YCo2Al5 (Immm)
functional: r²SCAN
field gradient Vzz (Y): 9.43 ×10²¹ V/m²
field gradient's asymmetry (Y): 0.08
field gradient Vzz (Co): 1.15 ×10²¹ V/m²
field gradient's asymmetry (Co): 0.21
quadrupole coupling size (Co): 11.7 MHz
highest NQR line (Co): 2.49 MHz

SrAgGa3 (Cmcm)
functional: r²SCAN
field gradient Vzz (Sr): 1.52 ×10²¹ V/m²
field gradient's asymmetry (Sr): 0.89
quadrupole coupling size (Sr): 11.2 MHz
highest NQR line (Sr): 1.75 MHz
field gradient Vzz (Ag): 6.28 ×10²¹ V/m²
field gradient's asymmetry (Ag): 0.30

Zr6CON (P42nm)
functional: r²SCAN
field gradient Vzz (N): -0.23 ×10²¹ V/m²
field gradient's asymmetry (N): 0.17
quadrupole coupling size (N): 0.113 MHz
highest NQR line (N): 0.089 MHz

CsAs3O8 (C2/c)
functional: r²SCAN
field gradient Vzz (Cs): 3.78 ×10²¹ V/m²
field gradient's asymmetry (Cs): 0.55
quadrupole coupling size (Cs): 0.313 MHz
highest NQR line (Cs): 0.065 MHz

Fe5Co (P-3m1)
functional: r²SCAN
field gradient Vzz (Co): 0.05 ×10²¹ V/m²
field gradient's asymmetry (Co): 0.00
quadrupole coupling size (Co): 0.493 MHz
highest NQR line (Co): 0.106 MHz

BaZn3(BO3)2F2 (P-3)
functional: r²SCAN
field gradient Vzz (F): 5.10 ×10²¹ V/m²
field gradient's asymmetry (F): 0.00

La2Rh3Cu (R-3m)
functional: r²SCAN
field gradient Vzz (Cu): -5.40 ×10²¹ V/m²
field gradient's asymmetry (Cu): 0.00
quadrupole coupling size (Cu): 28.7 MHz
highest NQR line (Cu): 14.4 MHz

LaAu3Sn (Cmcm)
functional: r²SCAN
field gradient Vzz (La): -4.37 ×10²¹ V/m²
field gradient's asymmetry (La): 0.53
quadrupole coupling size (La): 21.7 MHz
highest NQR line (La): 4.52 MHz
field gradient Vzz (Sn): -13.5 ×10²¹ V/m²
field gradient's asymmetry (Sn): 0.42

Ca2AlSi3 (Imm2)
functional: r²SCAN
field gradient Vzz (Al): 0.86 ×10²¹ V/m²
field gradient's asymmetry (Al): 0.54
quadrupole coupling size (Al): 3.06 MHz
highest NQR line (Al): 0.875 MHz

In3SnI5 (P21/c)
functional: r2SCAN+rVV10
field gradient Vzz (Sn): -1.84 ×10²¹ V/m²
field gradient's asymmetry (Sn): 0.97

Ba4TiN4 (P-1)
functional: r²SCAN
field gradient Vzz (Ti): -2.88 ×10²¹ V/m²
field gradient's asymmetry (Ti): 0.97
quadrupole coupling size (Ti): 17.2 MHz
highest NQR line (Ti): 3.32 MHz

BaZn2 (C2/m)
functional: r²SCAN
field gradient Vzz (Ba): -6.36 ×10²¹ V/m²
field gradient's asymmetry (Ba): 0.44
quadrupole coupling size (Ba): 36.3 MHz
highest NQR line (Ba): 18.7 MHz

CrMn2SnN (P4/mmm)
functional: r²SCAN
field gradient Vzz (Cr): -3.75 ×10²¹ V/m²
field gradient's asymmetry (Cr): 0.00
quadrupole coupling size (Cr): 13.6 MHz
highest NQR line (Cr): 6.81 MHz
field gradient Vzz (Mn): -6.15 ×10²¹ V/m²
field gradient's asymmetry (Mn): 0.35

eta-carbide Mo6Fe6C
functional: r²SCAN
field gradient Vzz (Mo): 5.13 ×10²¹ V/m²
field gradient's asymmetry (Mo): 0.23
quadrupole coupling size (Mo): 2.73 MHz
highest NQR line (Mo): 0.810 MHz
field gradient Vzz (C): 0.00 ×10²¹ V/m²

KNiUTe3 (Cmcm)
functional: r2SCAN+rVV10
field gradient Vzz (K): 0.23 ×10²¹ V/m²
field gradient's asymmetry (K): 0.94
quadrupole coupling size (K): 0.337 MHz
highest NQR line (K): 0.192 MHz
field gradient Vzz (Ni): -4.92 ×10²¹ V/m²
field gradient's asymmetry (Ni): 0.75

CH3NH3SnI3 (Pm)
functional: r2SCAN+rVV10
field gradient Vzz (C): 4.54 ×10²¹ V/m²
field gradient's asymmetry (C): 0.01

C16H8I2N2O2 (P2_1/c)
functional: r2SCAN+rVV10
field gradient Vzz (O): -16.0 ×10²¹ V/m²
field gradient's asymmetry (O): 0.03
quadrupole coupling size (O): 9.89 MHz
highest NQR line (O): 2.97 MHz
field gradient Vzz (N): -7.20 ×10²¹ V/m²
field gradient's asymmetry (N): 0.36

LaTaN3 (C2/m)
functional: r²SCAN
field gradient Vzz (La): 24.5 ×10²¹ V/m²
field gradient's asymmetry (La): 0.10
quadrupole coupling size (La): 122 MHz
highest NQR line (La): 26.1 MHz
field gradient Vzz (Ta): 11.7 ×10²¹ V/m²
field gradient's asymmetry (Ta): 0.45

Pd4Au4In (I4/mmm)
functional: r²SCAN
field gradient Vzz (Pd): -3.38 ×10²¹ V/m²
field gradient's asymmetry (Pd): 0.24
quadrupole coupling size (Pd): 53.9 MHz
highest NQR line (Pd): 16.0 MHz
field gradient Vzz (In): -3.03 ×10²¹ V/m²
field gradient's asymmetry (In): 0.00

Ca2NiPt4Si3 (P-4m2)
functional: r²SCAN
field gradient Vzz (Ca): 1.18 ×10²¹ V/m²
field gradient's asymmetry (Ca): 0.22
quadrupole coupling size (Ca): 1.16 MHz
highest NQR line (Ca): 0.248 MHz
field gradient Vzz (Ni): -1.62 ×10²¹ V/m²
field gradient's asymmetry (Ni): 0.00

ZrRu3B (Pm-3m)
functional: r²SCAN
field gradient Vzz (Zr): 0.00 ×10²¹ V/m²
field gradient Vzz (Ru): -9.37 ×10²¹ V/m²
field gradient's asymmetry (Ru): 0.00
quadrupole coupling size (Ru): 104 MHz
highest NQR line (Ru): 31.3 MHz
field gradient Vzz (B): 0.00 ×10²¹ V/m²

C14H5AsO5S2W (P-1)
functional: r2SCAN+rVV10
field gradient Vzz (W): 25.7 ×10²¹ V/m²
field gradient's asymmetry (W): 0.13
field gradient Vzz (As): -12.4 ×10²¹ V/m²
field gradient's asymmetry (As): 0.84
quadrupole coupling size (As): 92.9 MHz
highest NQR line (As): 51.7 MHz

Ge(SO4)2·2H2O (P2_1/c)
functional: r2SCAN+rVV10
field gradient Vzz (Ge): 2.68 ×10²¹ V/m²
field gradient's asymmetry (Ge): 0.81
quadrupole coupling size (Ge): 12.7 MHz
highest NQR line (Ge): 2.00 MHz
field gradient Vzz (S): -4.96 ×10²¹ V/m²
field gradient's asymmetry (S): 0.53

La6Ge2PSe3 (C2/m)
functional: r2SCAN+rVV10
field gradient Vzz (Ge): 0.90 ×10²¹ V/m²
field gradient's asymmetry (Ge): 0.39
quadrupole coupling size (Ge): 4.27 MHz
highest NQR line (Ge): 0.703 MHz
field gradient Vzz (P): 0.69 ×10²¹ V/m²
field gradient's asymmetry (P): 0.74